{"formula": "O vacancy in an W(110)/amorphous SiO₂/W(110) stack with 1.8 more O per nm²", "case": "interface #1, 1.7 Å from the electrode's outermost atomic layer, first shell of 1 Si and 2 W, 8.8×10¹³/cm²", "xc": "HSE06", "remark": "one site in one model; not checked against measurements", "E_form (E_F = electrode Fermi level, μ referenced to molecular O₂) [eV]": 3.73, "energy change on transferring O from this site to an interstitial site within the gate metal (negative if favorable) [eV]": 4.60, "energy to move O from this site to the nearer interface (negative if favorable) [eV]": -0.28}
{"formula": "gaseous NiCl2(OMe2)⁺", "case": "doublet, cation of: dichloro(dimethyl ether)nickel", "xc": "PBE0-D3(BJ)//ωB97X-D3(BJ)", "remark": "a ground state's spin is unsure", "electronic energy of the quartet relative to the doublet [eV]": -0.10}
{"formula": "dissociative ionization of gaseous RhF(NH₂) into Rh(NH₂) + F⁺ + 2 e⁻ by electron impact", "xc": "B2GP-PLYP-D3(BJ)//ωB97X-D3(BJ)", "remark": "not checked against measurements; a ground state's spin is unsure", "0 K thermochemical threshold energy [eV]": 21.55}
{"formula": "amorphous Ga2O3", "case": "Ga atom (bonded to 6 O; to 5 O without the defect; 3.74 Å from the defect) at interstitial H (charge -1; as H on metal; nearest metals Ga at 1.5 Å, Ga at 3.0 Å, Ga at 3.1 Å, Ga at 3.1 Å and Ga at 3.2 Å)", "xc": "HSE06 on r2SCAN geometries", "remark": "such values missed their lab check; a learned potential made the glass; usually not the lowest form at this charge; the sign means little, as η is near 1", "nuclear quadrupole coupling constant C_Q of ⁷¹Ga [MHz]": -15.7}
{"formula": "diamond (C)", "case": "O_C, charge -1, spin 1/2, about Cs symmetry, nucleus: C with 4 C at 1.49 to 1.55 Å, 1.49 Å from the atom with the most spin", "xc": "HSE06", "carbon-13 contact hyperfine coupling [MHz]": -20.2, "dipolar ¹³C hyperfine coupling constant T (A∥ = a_iso + 2T) [MHz]": 0.98, "atomic spin population (Voronoi partitioning) [electrons]": -0.005, "s contribution to the site's PAW-sphere spin magnetisation [electrons]": -0.003, "spin-up minus spin-down p occupation in the atom's PAW sphere [electrons]": -0.014}
{"formula": "low-density a-InGaZnO₄ (ρ = 5.24 g/cm³)", "case": "In atom (neighbours O at 2.14, 2.16, 2.19, 2.22, 2.23 and 2.36 Å; nearest metal Ga at 3.00 Å; 4.99 Å from the defect) at an O vacancy (charge +1; the missing O was bonded to 1 In and 2 Zn; nearest metals Zn at 2.1 Å, Zn at 2.2 Å, In at 2.2 Å, Zn at 3.5 Å and In at 5.0 Å)", "xc": "HSE06 on r2SCAN geometries", "remark": "a learned potential made the glass; this form is never the stable one in HSE06", "atomic s spin population ρ_s in the PAW sphere [electrons]": 0.010, "on-site p spin magnetisation within the PAW radius [electrons]": 0.004, "net spin of d character in the atom's projector augmented-wave sphere [electrons]": 0.001}
{"formula": "Ba_Al at the 180° (10-10) domain wall in wurtzite AlN", "case": "IDB* zigzag wall, q = -1, 93 Å² of wall per defect", "xc": "LDA on r2SCAN+rVV10 geometries", "remark": "not checked against measurements; a deeper place may be missing; uncorrected for its images' field, which can attract the wall", "E_b to the domain wall (positive if attractive) [eV]": 0.097}
{"formula": "wurtzite AlN", "sg": "P63mc", "case": "vacancy of N next to interstitial H, charge 0, atom: Al with 1 H at 1.64 Å and 3 N at 1.89 to 1.91 Å, 1.6 Å from the defect", "xc": "r2SCAN ΔSCF", "remark": "such values missed their lab check, which had only other elements", "Al 2p core-electron binding energy shift (ΔCEBE) relative to the pristine lattice [eV]": 0.11, "initial-state Al 2p binding-energy shift with respect to the pristine crystal [eV]": 0.42, "final-state relaxation contribution to the Al 2p BE shift from the perfect-lattice value [eV]": -0.31}
{"formula": "4H-SiC", "case": "Si_C–Oᵢ center, 4H polytype, charge 0, C1 symmetry, atom: the defect's O, with 3 Si as neighbours", "xc": "r²SCAN", "remark": "the structure changed as it relaxed", "Einstein frequency along the stiffest axis (all other atoms fixed) [cm^-1]": 1076, "ν̃_E (intermediate-stiffness axis, all other atoms fixed) [cm^-1]": 535, "Einstein wavenumber along the softest principal axis (all other atoms fixed) [cm^-1]": 177}
{"formula": "reaction Co(acac)2(g) + 2 SiH2Cl2(g) → CoSi2(s) + 3 C2H2(g) + 4 CO(g) + 4 H2(g) + 4 HCl(g)", "case": "acac: acetylacetonate", "xc": "rev-vdW-DF2", "remark": "this method missed its lab check, putting depositions too far uphill", "ΔE_elec of reaction [eV]": 14.52, "ΔG_rxn (200 °C, each gas at 1 bar) [eV]": 4.92, "ΔG_rxn (300 °C, each gas at 1 bar) [eV]": 3.23, "ΔG_rxn (400 °C, each gas at 1 bar) [eV]": 1.52}
{"formula": "In₂O₃ in the amorphous phase", "case": "O atom (bonded to 3 In; 3.89 Å from the defect) at interstitial H (charge -1; as H on metal; nearest metals In at 1.8 Å, In at 2.0 Å, In at 3.1 Å, In at 3.4 Å and In at 3.4 Å)", "xc": "LAK on r2SCAN geometries", "remark": "such values missed their lab check; a learned potential made the glass; usually not the lowest form at this charge; includes a lasting rearrangement of the glass", "¹⁷O quadrupole coupling C_Q (eQV_zz/h) [MHz]": 4.14}
{"formula": "amorphous Al2O3 with 7.2 OH per nm²", "case": "reaction O-H* + MoO2Cl2 → O-MoO2Cl* + HCl at a full inhibitor layer of pivalic acid (bound by tBuCOOH + OH* → C5H9O2* + H2O; 3.6 per nm²), 1.11 nm² cell", "xc": "rev-vdW-DF2//r2SCAN+rVV10", "remark": "not checked against measurements; a higher saddle may lie on the way; from a constrained structure, not a true saddle; one patch of a glass that a learned potential made; the slab has a lower form; the true top may be higher", "transition-state energy relative to the separated reactants [eV]": 2.53, "transition-state energy relative to the adsorbed state [eV]": 2.80}
{"formula": "zinc blende ZnO with uncompensated vacancies on 4.17% of the O sites", "case": "σ = 0, Zn₄₈O₄₆ supercell", "xc": "r2SCAN+rVV10", "average Bader charge of Zn [e]": 1.23, "average Bader charge of O [e]": -1.28}
{"formula": "B at the (11-21)[1-100] symmetric tilt grain boundary in hcp Ru", "case": "interstitial, 4.77 solute atoms per nm²", "xc": "r²SCAN", "minimum B-Ru distance [Å]": 1.99, "net Bader charge of the B solute atom [e]": -0.07, "expansion normal to the boundary relative to the clean boundary [Å]": 0.34}
{"formula": "zincblende GaP", "case": "N_P–Hᵢ center, ground-state configuration in each charge state", "xc": "DD-r2SCAN", "remark": "not checked against measurements", "lowest diagonal component of the elastic dipole tensor in its principal axes, for charge state +1 and a Fermi level at the valence band edge (positive if it swells the crystal) [eV]": -6.4, "intermediate principal value of the elastic dipole tensor (positive = expansive) for charge state +1, Fermi level at the VBM [eV]": -6.4, "P_max(q = +1, E_F = E_VBM), largest eigenvalue of the elastic dipole tensor (positive = expansion) [eV]": 4.7}
{"formula": "polar o-phase (Pca21) ZrO₂ (011) film with 12 layers of metal ions and vacuum on both sides", "case": "c-axis polarization, 1×2 surface periodicity, positive face gaining and negative face losing 1 O²⁻ per 76 Å²", "xc": "r2SCAN+rVV10", "remark": "not checked against measurements", "mean d(M–O_2c) at the P⁻ surface [Å]": 2.03, "average Bader charge of O bonded to 2 cations at the negative polar face [e]": -1.28, "mean d(M–O_3c) at the P⁻ surface [Å]": 2.13, "average Bader charge of O bonded to 3 cations at the negative polar face [e]": -1.32}
{"formula": "cubic Ta", "sg": "Im-3m", "case": "uniaxial deformation normal to the (100) planes, Poisson effect suppressed", "xc": "r²SCAN", "true tensile stress at 18% strain [GPa]": 28.3}
{"formula": "TiO₂ glass", "case": "reaction Ti-O + H2 → Ti-H + H-O of one molecule with one Ti-O bond, local geometry of one bond selected for a low transition state: length 1.87 Å, Ti–O–Ti angles involving it 101° and 124°, 5 O nearest neighbours at the attacked Ti, 3 Ti at the leaving O", "xc": "r2SCAN+rVV10", "remark": "a learned potential made the glass; other bonds change too", "zero-point vibrational energy correction for the pre-reactive complex with respect to the separated molecule and glass [eV]": 0.22}
{"formula": "Ga adatom on free-standing single-layer 1H-MoS₂ with a 21.8° tilt boundary of 5- and 7-fold rings containing Mo-Mo bonds", "case": "at the relaxed adatom position", "xc": "r2SCAN+rVV10", "remark": "the spin state depends on the k-mesh", "local magnetic moment on the Ga atom from Hirshfeld partitioning [Bohr magnetons]": 0.00, "net spin magnetization [Bohr magnetons]": 3}
{"formula": "H/Ge(110) at a coverage of one H on every top-layer Ge atom", "case": "etch step (*Ge)(*GeH)2GeH + H2O(g) + H2O(g) → (*GeH)2GeH(OH) + *GeH + H2O(g) (H2O breaking the Ge-Ge back bond, with a second H2O as the proton's relay), 1.36 nm² surface cell", "xc": "r2SCAN+rVV10", "remark": "not checked against measurements", "co-adsorption energy of the two reactant molecules (negative if bound) [eV]": -0.54, "ΣE(isolated products) − ΣE(isolated reactants) [eV]": 0.57, "rxn energy (sep. reactants → sep. products, best site found) [eV]": 0.52, "reaction energy from separated reactants to adsorbed products [eV]": 0.46, "E_des of the gaseous product [eV]": 0.11}
{"formula": "bare Mo(110)", "case": "F atom (bonded to Mo; one of 2 alike) of intact adsorbed MoF6, coverage 0.89 per nm²", "xc": "RPBE ΔSCF on r2SCAN+rVV10 geometries", "remark": "not checked against measurements; at best metastable, as a reacted form is lower; a charge-transfer final state, so the main line may lie higher", "F 1s XPS chemical shift referenced to F bonded to Mo in the free MoF₆ molecule after addition of the adsorbate-free surface's work function [eV]": -4.45}
{"formula": "orthorhombic HfZrO₄", "sg": "Cmmm", "case": "Fe_Hf, using elemental reference phases for the atomic chemical potentials", "xc": "r2SCAN with HSE06 band edges", "remark": "not checked against measurements", "formation energy (E_F = E_g/2) [eV]": 6.91, "stable charge state q at midgap E_F [e]": -1}
{"formula": "indium gallium oxide (amorphous, 3 In per 1 Ga)", "case": "O atom (neighbours In at 2.11 Å (which has 6 O), In at 2.17 Å (6 O), In at 2.17 Å (6 O)), quenched, defect-free, sample ID 4, 1 eV broadening applied, energy calibrant: measured ZnO peak", "xc": "LAK with a full core hole on r2SCAN geometries", "remark": "such values missed their lab check; a learned potential made the glass", "oxygen K-edge XAS onset (0.25 Mb cross-section threshold) [eV]": 531.50, "spectral centroid E_c of the oxygen K-edge absorption in the range 528 to 548 eV [eV]": 538.07, "energy of the 1st of 2 peaks in the oxygen K-edge X-ray absorption spectrum [eV]": 533.3, "photon energy of O K-edge absorption peak 2 of 2 [eV]": 538.3}
{"formula": "diffusion of the pair of substitutional Cu and a vacancy on N sites along the Σ5 (310)[001] symmetric tilt grain boundary in rock-salt TiN", "xc": "RPBE", "remark": "not checked against measurements", "segregation energy relative to the same defect in bulk TiN (negative = favourable) [eV]": -4.10}
{"formula": "ZrO₂ with the monoclinic P21/c structure and dual cation substitution by Y (6.25%) and Ta (6.25%)", "case": "epitaxially strained to the (001) plane of the polar phase at +2% biaxial strain, in its own lowest-energy orientation, single Zr₂₈Y₂Ta₂O₆₄ SQS", "xc": "HSE06 on r2SCAN+rVV10 geometries", "remark": "not checked against measurements", "calculated band-gap energy (counting any defect levels) [eV]": 5.11}
{"formula": "OH-terminated α-cristobalite SiO₂(101) (single silanols, 4.9 OH/nm²)", "case": "bis(ethylcyclopentadienyl)ruthenium adsorbed on a full inhibitor layer of (dimethylamino)trimethylsilane (bound by SiMe3(NMe2) + H* → SiC3H9* + C2H7N; 2.5 per nm²), 1.63 nm² supercell", "xc": "transition-state theory on HSE06-D3(BJ)//r2SCAN+rVV10", "remark": "not checked against measurements; with estimated vibrations", "common logarithm of k_des in s⁻¹ for the molecularly adsorbed species leaving intact at 150 °C": 11.4, "common logarithm of k_des in s⁻¹ for the molecularly adsorbed species leaving intact at 250 °C": 12.8}
{"formula": "a 3-atom Co cluster on bare monoclinic HfO2(-111)", "case": "unreacted with the surface", "xc": "r2SCAN+rVV10", "remark": "this method missed its lab check; the heaped form may be barely stable, or a saddle", "energy of the heaped or upright form less the flat-lying form [eV]": 0.74}
{"formula": "the gas-phase dissociative ionization e⁻ + MoOF4 → MoF4 + O⁺ + 2 e⁻", "xc": "B2GP-PLYP-D3(BJ)//ωB97X-D3(BJ)", "remark": "not checked against measurements", "0 K thermochemical threshold energy [eV]": 19.77}
{"formula": "gaseous Sc(OMe)3", "case": "name: trimethoxoscandium", "xc": "r2SCAN-D4//ωB97X-D3(BJ)", "remark": "not checked against measurements", "IP_vert [eV]": 8.42, "adiabatic ionisation potential (AIP) [eV]": 8.53, "EA_adiab [eV]": 0.39, "vertical detachment energy of the anion [eV]": 0.54}
{"formula": "Si(100)-(2×1), with one Br on each dimer atom", "case": "etch step (*Si)2(*SiBr)SiBr + Br2(g) → (*Si)2SiBr2 + *SiBr2 (Br2 breaking the Si-Si dimer bond), 1.18 nm² cell", "xc": "r2SCAN+rVV10", "remark": "this method missed its lab check on barriers; a lower path may exist", "intrinsic barrier from the adsorbed state [eV]": 0.98, "transition-state energy relative to the separated reactants [eV]": 0.74, "overall energy barrier (largest energy rise from any state to any later state) [eV]": 0.98}
{"formula": "amorphous multicomponent oxide with In, Ga and Zn cations in a mole ratio of 2:3:1", "case": "Ga atom (bonded to 5 O; 3.52 Å from the defect) at interstitial H (charge +1; as a hydroxyl; nearest metals Ga at 2.4 Å, In at 2.4 Å, Zn at 2.5 Å, Ga at 2.6 Å and Ga at 2.9 Å)", "xc": "r²SCAN", "remark": "not checked against measurements; a learned potential made the glass; without the cell's charged background, about 0.2 eV higher per unit of positive charge; with the core hole its sign may differ", "initial-state ΔBE(Ga 1s) vs. the Ga mean in the defect-free film [eV]": 0.13, "initial-state ΔBE(Ga 1s) vs. the same atom without the defect [eV]": 0.02}
{"formula": "WH₂* on W(110)", "xc": "rev-vdW-DF2", "net adsorbate charge (Bader partitioning of the electron density) [e]": -0.60, "work function change upon adsorption at one adsorbate per 1.14 nm² [eV]": -0.34, "highest harmonic vibrational frequency of the adsorbate [cm^-1]": 1386}